DFT results

Q: What does B3LYP-D4/C-PCM with no outer waters give for V(NH₃)(H₂O)₅³⁺ (aq) (geometry: octahedral, multiplicity: 3)?
A: The O–H bond length for the most positively charged H is 0.973 angstrom, the zero-point vibrational energy is 428.3 kJ mol⁻¹ and the CN(V) is 6.

Q: What does B3LYP-D4/C-PCM with no outer waters give for aqueous [Cu(CH4N2S)(H2O)3]⁺ (distorted tetrahedral, singlet, ligand bound by 1 S; ligand, in any protonation state: thiourea)?
A: The O–H bond length for the most positively charged H is 0.970 angstrom, the zero-point vibrational energy is 349.1 kJ mol⁻¹ and the CN(Cu) is 4.

Q: What does B3LYP-D4/C-PCM with no outer waters give for aqueous [Ni(C2H3N3)(H2O)5]²⁺ (octahedral, triplet, ligand bound by 1 ring N, protonated at ring N; ligand, in any protonation state: 1,2,4-triazole)?
A: The O–H bond length for the most positively charged H is 0.971 angstrom, the zero-point vibrational energy is 489.1 kJ mol⁻¹ and the CN(Ni) is 6.

Task: estimate the B3LYP-D4/C-PCM with no outer waters result for [Sc(C₂H₆O₇P₂)(H₂O)₅]+ in aqueous media (capped trigonal prismatic, singlet, ligand bound by 2 phosphoryl O, protonated at alcohol O and phosphoryl O ×2; ligand, in any protonation state: 1-hydroxyethane-1,1-diphosphonate).
Answer: O–H bond length for the most positively charged H 0.974 angstrom, zero-point vibrational energy 614.1 kJ mol⁻¹ and CN(Sc) 7

Q: What does B3LYP-D4/C-PCM with no outer waters give for the monoanion [AlF₃(OH)]⁻ in water solution (singlet tetrahedral complex)?
A: The O–H bond length for the most positively charged H is 0.967 angstrom, the zero-point vibrational energy is 51.6 kJ mol⁻¹ and the CN(Al) is 4.

Task: estimate the B3LYP-D4/C-PCM with no outer waters result for the monoanion [SbF₃(OH)₃]⁻ in water solution (singlet state, octahedral geometry).
Answer: O–H bond length for the most positively charged H 0.972 angstrom, zero-point vibrational energy 119.1 kJ mol⁻¹ and CN(Sb) 6

Task: estimate the B3LYP-D4/C-PCM with no outer waters result for the monoanion [FeCl₃(OH)]⁻ in water solution (tetrahedral, sextet).
Answer: O–H bond length for the most positively charged H 0.971 angstrom, zero-point vibrational energy 40.2 kJ mol⁻¹ and CN(Fe) 4

Q: What does B3LYP-D4/C-PCM with no outer waters give for aqueous [Zn(C3H4N2)2(H2O)4]²⁺ (octahedral, singlet, ligand bound by 2 ring N, protonated at ring N ×2; ligand, in any protonation state: imidazole)?
A: The O–H bond length for the most positively charged H is 0.971 angstrom, the zero-point vibrational energy is 639.6 kJ mol⁻¹ and the CN(Zn) is 6.

Task: estimate the B3LYP-D4/C-PCM with no outer waters result for the monoanion [TiF₃(OH)₂]⁻ in water solution (TBP geometry, singlet).
Answer: O–H bond length for the most positively charged H 0.970 angstrom, zero-point vibrational energy 82.1 kJ mol⁻¹ and CN(Ti) 5

Q: What does B3LYP-D4/C-PCM with no outer waters give for [Fe(H₂P₂O₇)(H₂O)₄]+ in aqueous media (octahedral, sextet, ligand bound by 2 phosphoryl O, protonated at phosphoryl O ×2; ligand, in any protonation state: pyrophosphate)?
A: The O–H bond length for the most positively charged H is 0.973 angstrom, the zero-point vibrational energy is 401.5 kJ mol⁻¹ and the CN(Fe) is 6.

Task: estimate the B3LYP-D4/C-PCM with no outer waters result for the monoanion [Ru(C₂H₅O₇P₂)(OH)(H₂O)₃]⁻ in water solution (octahedral, doublet, ligand bound by 2 phosphoryl O, protonated at alcohol O and phosphoryl O; ligand, in any protonation state: 1-hydroxyethane-1,1-diphosphonate).
Answer: O–H bond length for the most positively charged H 0.972 angstrom, zero-point vibrational energy 492.2 kJ mol⁻¹ and CN(Ru) 6

Q: What does B3LYP-D4/C-PCM with no outer waters give for the aqueous [Zr(H₂PO₂)(OH)₃(H₂O)₂] complex (distorted octahedral, singlet, ligand bound by 1 O; ligand, in any protonation state: hypophosphite)?
A: The O–H bond length for the most positively charged H is 0.971 angstrom, the zero-point vibrational energy is 294.3 kJ mol⁻¹ and the CN(Zr) is 6.